DFT results

Task: estimate the r²SCAN+rVV10 result for an interstitial H defect in the near-interface region of an amorphous HfO$_2$/monolayer WSe$_2$ stack (0.3 Å into the monolayer WSe2 from interface 1, bonded to 1 O at charge +1, bonded to 1 Hf at charge -1, Fermi level at the VBM of monolayer WSe2, against H2 molecules) (remark: one site in one model; not checked against measurements).
Answer: ΔE$_f$, charge state 0 1.66 eV

Task: estimate the r²SCAN+rVV10//rev-vdW-DF2 result for surface-bound CH$_3$C(CH$_2$)N on silicon-terminated NiSi$_2$(111) (remark: the same calculation in rev-vdW-DF2 missed its lab check).
Answer: formation energy w.r.t. CH$_4$(g) + NH$_3$(g) + H$_2$(g) 2.82 eV

Task: estimate the r²SCAN+rVV10//rev-vdW-DF2 result for CH3C adsorbed on Si-terminated C49-TiSi2(021) (axes a < c < b) (remark: the same calculation in rev-vdW-DF2 missed its lab check).
Answer: formation energy relative to CH$_4$(g) and H$_2$(g) 1.53 eV

Q: What does DD-PBE0 give for an interstitial O$_2$ molecule in a-InGaZnO of composition In:Ga:Zn = 5:1:6 (vs. gas-phase O$_2$, Fermi level set to the CB edge, site by a void, relaxed structure for q = 0: triplet O$_2$, zero metal coordination on each O) (remark: a learned potential made the glass; not checked against measurements, and a related check on crystals missed; without dispersion; one site in one model; includes a lasting rearrangement of the glass)?
A: The ΔE$_f$ (charge -2) is -0.49 eV.

Q: What does rev-vdW-DF2 give for surface-bound CH$_3$CCCCH$_3$ on aluminum-terminated RuAl(100) (remark: this method missed its lab check)?
A: The formation energy relative to CH$_4$(g) and H$_2$(g) is 5.38 eV.

Q: What does r²SCAN+rVV10//rev-vdW-DF2 give for cyclo-CH$_2$CH$_2$CH$_2$CH$_2$CH adsorbed on the Co/Si-terminated CoSi(100) surface (remark: the same calculation in rev-vdW-DF2 missed its lab check; the slab's lower magnetic state isn't used)?
A: The formation energy relative to CH$_4$(g) and H$_2$(g) is 3.54 eV.

Task: estimate the rev-vdW-DF2 result for Al(N(CH3)2)2Cp adsorbed on Al-terminated γ-TiAl(110) (remark: this method missed its lab check).
Answer: formation energy E$_f$ with respect to Al(N(CH$_3$)$_2$)2Cp(g) -2.64 eV and E$_{form}$ using solid Al and CH$_4$, NH$_3$ and H$_2$ gases as references 6.59 eV

Task: estimate the DFT (PBEsol) result for the Ir adatom on fcc Ir(311) (in a larger cell of 165 sites, ideal cut) (remark: not checked against measurements).
Answer: formation energy E$_f$, bulk reference 0.48 eV

Task: estimate the HISS result for an H2O impurity (one molecule, intact or as two OH) in amorphous 3:1:2 In-Ga-Zn oxide (at a site beside a void where it rests at charge 0 as two hydroxyls, with O bonded to Zn at 1.97 Å, Zn at 2.04 Å, In at 2.34 Å, and O bonded to Zn at 1.95 Å, Zn at 2.16 Å, In at 2.28 Å, Fermi level at the conduction band minimum, against water vapour) (remark: a learned potential made the glass; not checked against measurements, and a related check on crystals missed; without dispersion; one site in one model).
Answer: ΔE$_f$ (charge 0) -0.29 eV

Task: estimate the rev-vdW-DF2 result for CH$_3$C(CH$_2$)(CH$_3$)N on Si-terminated tetragonal MoSi$_2$(112) with 7.3 preadsorbed N atoms per nm² (surface cell area 1.24 nm²) (remark: this method missed its lab check on clean surfaces; the surface itself rearranges; the layer rearranges into a higher form than its reference, and a lower one may exist; the layer has a lower arrangement that the search missed; may include a further rebuilding of the surface).
Answer: formation energy w.r.t. CH$_4$(g) + NH$_3$(g) + H$_2$(g) 1.77 eV and coverage-induced change in adsorption energy from the clean surface (positive if weaker) -0.05 eV

Q: What does HISS give for interstitial-type H defect near the boundary of non-crystalline HfO$_2$ on non-crystalline InGa$_3$Zn$_2$O$_8$ (0.9 Å into the amorphous InGa3Zn2O8 from interface 1, bonded to 1 O at charge +1, bonded to 1 O at charge -1, Fermi level at the VBM of amorphous InGa3Zn2O8, against H2 molecules) (remark: one site in one model; not checked against measurements)?
A: The ΔE$_f$, charge state +1 is -4.28 eV.

Task: estimate the optB88-vdW//rev-vdW-DF2 result for the CH$_2$CHC(O)CHC/Ru(0001) adsorption system (remark: the same calculation in rev-vdW-DF2 missed its lab check).
Answer: formation energy w.r.t. CH$_4$(g) + H$_2$O(g) + H$_2$(g) 4.16 eV